Calculations on 2H-InCuO$_2$ with GGA-PBEsol yield a lowest Γ-point phonon frequency excluding acoustic modes (imaginary reported as negative) of 36.91 cm-1.